DFT results

| Crystal | Symmetry | Case | Functional | Remark | Isotropic ¹³C hyperfine coupling a [MHz] | Axial ¹³C hyperfine coupling b (A∥ = a + 2b) [MHz] | Net spin on the atom (in its Voronoi cell) [electrons] |
|---|---|---|---|---|---|---|---|
| 4H-silicon carbide | P6₃mc, No. 186 | defect pair of a magnesium-on-silicon substitution and a boron-on-silicon substitution, 4H polytype, charge -1, spin 1, on the quasi-cubic site of Si and the quasi-cubic site of Si, about C1 symmetry, nucleus: C with 1 B at 1.78 Å and 3 Si at 1.88 to 1.90 Å, 2.63 Å from the atom with the most spin | DD-PBE0 on HSE06 geometries | the ground state is unsure | 27.8 | 4.93 | 0.101 |
| carbon | Fd3̄m, No. 227 | defect pair of a substitutional beryllium dopant and a substitutional aluminum dopant, charge +1, spin 1, about C3v symmetry, nucleus: C with 4 C at 1.53 to 1.54 Å, 2.42 Å from the atom with the most spin, mean of 6 alike | DD-PBE0 on HSE06 geometries | - | 6.66 | 2.35 | 0.032 |